First-principles data

Within HSE06 band edges on the r²SCAN+rVV10 line-up, a shorted capacitor of wurtzite Zn0.67Mg0.33O (0001) between Pt(111) electrodes (8 cation planes thick, ordered alloy with zigzag chains of the rarer cation, fcc Pt strained to fit the film, abrupt single-domain model) (remark: this method missed its lab check) is found to have an electron barrier (interface that the polarization points away from) of 0.85 eV, an electron barrier (interface that the polarization points toward) of 1.44 eV, a hole barrier (interface that the polarization points away from) of 2.59 eV and a hole barrier (interface that the polarization points toward) of 2.01 eV.
Within spin-polarized r²SCAN+rVV10 on geometries relaxed without spin, a shorted metal-ferroelectric-metal structure of Pca2_1 Hf₀.₅Zr₀.₅O₂(001) with Ti-terminated TiN(111) as top and bottom electrodes (8 cation planes thick, ordered alloy, at -2% biaxial strain, rock-salt TiN strained to fit the film, abrupt single-domain model, polarization counted from cubic fluorite) (remark: the same calculation in HSE06 missed its lab check) is found to have an electron barrier (interface that the polarization points away from) of 0.99 eV, an electron barrier (interface that the polarization points toward) of 0.60 eV, a hole barrier (interface that the polarization points away from) of 3.63 eV and a hole barrier (interface that the polarization points toward) of 4.03 eV.
a P4mm BaTiO₃(001) slab between two SrO-terminated SrRuO₃(001) electrodes held at the same potential (17 cation planes thick, ending in TiO2, cubic perovskite SrRuO3 strained to fit the film, abrupt single-domain model, with Zr in place of all the outermost cations at its top interface, polarized toward the top interface) was studied in r²SCAN+rVV10 (remark: the same calculation in HSE06 missed its lab check), where its electron barrier (interface that the polarization points away from) equals 1.21 eV, its electron barrier (interface that the polarization points toward) equals 0.68 eV, its hole barrier (interface that the polarization points away from) equals 1.00 eV and its hole barrier (interface that the polarization points toward) equals 1.53 eV.
Within PBEsol with a finer k-mesh on r²SCAN+rVV10 geometries, a shorted metal-ferroelectric-metal structure of Pca2_1 HfO₂(001) with Ti-terminated TiN(111) as top and bottom electrodes (single-domain slab with 8 cation planes, rock-salt-structured TiN strained to match it, abrupt contacts, P = 0 for cubic fluorite) (remark: the same calculation in HSE06 missed its lab check) is found to have an electron barrier (interface that the polarization points away from) of 1.02 eV, an electron barrier (interface that the polarization points toward) of 1.03 eV, a hole barrier (interface that the polarization points away from) of 3.38 eV and a hole barrier (interface that the polarization points toward) of 3.37 eV.
a shorted capacitor of polar (Pca21) Hf0.5Zr0.5O2 (001) between Mo(110) electrodes (8 cation planes thick, ordered alloy, bcc Mo strained to fit the film, abrupt single-domain model, polarization counted from cubic fluorite, with 1/2 N added for each outermost cation at its top interface, polarized toward the top interface) was studied in PBEsol with a finer k-mesh on r²SCAN+rVV10 geometries (remark: the same calculation in HSE06 missed its lab check), where its electron barrier (interface that the polarization points away from) equals 1.41 eV, its electron barrier (interface that the polarization points toward) equals 1.36 eV, its hole barrier (interface that the polarization points away from) equals 2.64 eV and its hole barrier (interface that the polarization points toward) equals 2.69 eV.
Within PBEsol with a finer k-mesh on r²SCAN+rVV10 geometries, a (0001) slab of AlN in the wurtzite structure between the SrO faces of shorted SrRuO₃(001) electrodes (ferroelectric thickness 8 cation layers, mismatch strain applied to the cubic perovskite SrRuO₃, abrupt junctions, one domain) (remark: the same calculation in HSE06 missed its lab check; an electrode reconstructed; carriers spilled into the film in r2SCAN+rVV10, so barriers and fields reflect a pinned band edge, not the interface) is found to have an electron barrier (interface that the polarization points away from) of 4.38 eV, an electron barrier (interface that the polarization points toward) of -0.12 eV, a hole barrier (interface that the polarization points away from) of -0.36 eV and a hole barrier (interface that the polarization points toward) of 4.14 eV.
a wurtzite AlN(0001) capacitor with Ru(0001) electrodes under short-circuit boundary conditions (8 cation planes thick, hcp Ru strained to fit the film, abrupt single-domain model) was studied in LDA on r²SCAN+rVV10 geometries (remark: the same calculation in HSE06 missed its lab check; sensitive to the k-mesh), where its electron barrier (interface that the polarization points away from) equals 2.62 eV, its electron barrier (interface that the polarization points toward) equals 2.79 eV, its hole barrier (interface that the polarization points away from) equals 1.70 eV and its hole barrier (interface that the polarization points toward) equals 1.54 eV.
Within TASK on r²SCAN+rVV10 geometries, (0001)-oriented wurtzite-type Al₀.₇₅Sc₀.₂₅N between B-terminated ZrB₂(0001) electrodes at zero bias (8 cation layers, cation-ordered alloy with the minority species in zigzag chains, AlB₂-structured ZrB₂ strained into lattice match with the film, sharp-interface monodomain model) (remark: the same calculation in HSE06 missed its lab check) is found to have an electron barrier (interface that the polarization points away from) of 2.06 eV, an electron barrier (interface that the polarization points toward) of 3.35 eV, a hole barrier (interface that the polarization points away from) of 2.89 eV and a hole barrier (interface that the polarization points toward) of 1.60 eV.
Within LDA on r²SCAN+rVV10 geometries, the short-circuited Ti(0001)/Pca2_1-ZrO₂(111)/Ti(0001) heterostructure (6 cation planes thick, hcp Ti strained to fit the film, single domain, polarization counted from cubic fluorite) (remark: the same calculation in HSE06 missed its lab check; the electrode is strained by up to 7.4%; an electrode reconstructed; an interface reacted) is found to have an electron barrier (interface that the polarization points away from) of 0.72 eV, an electron barrier (interface that the polarization points toward) of 0.79 eV, a hole barrier (interface that the polarization points away from) of 3.05 eV and a hole barrier (interface that the polarization points toward) of 2.97 eV.
Within r²SCAN+rVV10, a short-circuited Pt(001)/PbTiO₃(001)/Pt(001) capacitor with a tetragonal P4mm film (17 cation planes thick, ending in TiO2, fcc Pt strained to fit the film, abrupt single-domain model, with Zr in place of all the outermost cations at its top interface, polarized toward the top interface) (remark: the same calculation in HSE06 missed its lab check; a band edge is near the Fermi level in r2SCAN+rVV10, so carriers may spill into the film) is found to have an electron barrier (interface that the polarization points away from) of 1.08 eV, an electron barrier (interface that the polarization points toward) of 1.82 eV, a hole barrier (interface that the polarization points away from) of 0.99 eV and a hole barrier (interface that the polarization points toward) of 0.25 eV.
a shorted capacitor of tetragonal (P4mm) BaTiO3 (001) between Ru-ended RuAl(001) electrodes (16 cation planes thick, ending in TiO2 below and BaO above, CsCl-type RuAl strained to fit the film, abrupt single-domain model, polarized away from the top interface) was studied in PBEsol with a finer k-mesh on r²SCAN+rVV10 geometries (remark: the same calculation in HSE06 missed its lab check; the electrode is strained by up to 5.9%; carriers spilled into the film in r2SCAN+rVV10, so barriers and fields reflect a pinned band edge, not the interface), where its electron barrier (interface that the polarization points away from) equals -0.05 eV, its electron barrier (interface that the polarization points toward) equals -0.03 eV, its hole barrier (interface that the polarization points away from) equals 1.88 eV and its hole barrier (interface that the polarization points toward) equals 1.85 eV.
Within PBEsol with a finer k-mesh on r²SCAN+rVV10 geometries, a short-circuited V(001)/KNbO₃(001)/V(001) capacitor with a tetragonal P4mm film (17 cation layers, NbO₂-terminated, bcc V strained to match the film, abrupt interfaces, single domain) (remark: the same calculation in HSE06 missed its lab check; the electrode is strained by up to 5.8%; sensitive to spin; carriers spilled into the film in r2SCAN+rVV10, so barriers and fields reflect a pinned band edge, not the interface) is found to have an electron barrier (interface that the polarization points away from) of 0.33 eV, an electron barrier (interface that the polarization points toward) of -0.25 eV, a hole barrier (interface that the polarization points away from) of 1.21 eV and a hole barrier (interface that the polarization points toward) of 1.80 eV.
a w-AlN(0001) capacitor (Al(110) electrodes, shorted, V = 0) (ferroelectric: 8 cation layers, single domain, electrodes: FCC Al strained to the ferroelectric, interfaces: abrupt) was studied in HSE06 band edges on the r²SCAN+rVV10 line-up (remark: this method missed its lab check), where its electron barrier (interface that the polarization points away from) equals 2.53 eV, its electron barrier (interface that the polarization points toward) equals 2.57 eV, its hole barrier (interface that the polarization points away from) equals 3.14 eV and its hole barrier (interface that the polarization points toward) equals 3.10 eV.
a short-circuited NbN(111)/Al₀.₇₅Y₀.₂₅N(0001)/NbN(111) capacitor with a wurtzite film and N-terminated electrodes (8-cation-layer film, minority cations ordered in zigzag chains, NaCl-type NbN electrodes strained to the film's lattice, monodomain, sharp interfaces) was studied in HSE06 band edges on the r²SCAN+rVV10 line-up (remark: this method missed its lab check; the electrode is strained by up to 7.4%; an electrode reconstructed), where its electron barrier (interface that the polarization points away from) equals 2.27 eV, its electron barrier (interface that the polarization points toward) equals 1.99 eV, its hole barrier (interface that the polarization points away from) equals 1.81 eV and its hole barrier (interface that the polarization points toward) equals 2.09 eV.
Within r²SCAN+rVV10, a wurtzite Ga₀.₆₇Sc₀.₃₃N(0001) capacitor with Ti(0001) electrodes under short-circuit boundary conditions (8 cation planes across the film, ordered cation sublattice with zigzag chains of the minority species, film's in-plane lattice imposed on hcp Ti, no domain walls) (remark: the same calculation in HSE06 missed its lab check; an electrode reconstructed; an interface reacted) is found to have an electron barrier (interface that the polarization points away from) of 1.00 eV, an electron barrier (interface that the polarization points toward) of 1.61 eV, a hole barrier (interface that the polarization points away from) of 2.48 eV and a hole barrier (interface that the polarization points toward) of 1.88 eV.
ferroelectric orthorhombic (Pca2_1) ZrO₂(001) sandwiched between short-circuited Co-terminated CoSi₂(001) electrodes (idealized single-domain stack with sharp interfaces, film of 8 cation planes, its in-plane lattice imposed on CoSi₂ (CaF2 prototype), polarization taken as the change from cubic fluorite) was studied in HSE06 band edges on the r²SCAN+rVV10 line-up (remark: this method missed its lab check), where its electron barrier (interface that the polarization points away from) equals 1.86 eV, its electron barrier (interface that the polarization points toward) equals 2.97 eV, its hole barrier (interface that the polarization points away from) equals 3.71 eV and its hole barrier (interface that the polarization points toward) equals 2.59 eV.